Computed values

Within r2SCAN ΔSCF on r2SCAN+rVV10 geometries, a surface Ir atom (bonded to O and 9 Ir, and to O of the adsorbate; 1.1 Å below the adsorbate-free surface's top heavy atom; one of 2 alike) beside intact adsorbed O2 on Ir(111), with a quarter layer of O in fcc hollows (2×2) (coverage 0.98 per nm²) is found to have an Ir 4f7/2 binding energy (referenced to the Fermi level, calibrated to one measured line) of 61.01 eV, a ΔEB(Ir 4f7/2) relative to the substrate line of 0.20 eV, an Ir 4f7/2 CLS in the initial-state approximation, relative to the substrate peak of 0.11 eV and a ΔBE_final(Ir 4f7/2) vs. substrate peak of 0.09 eV.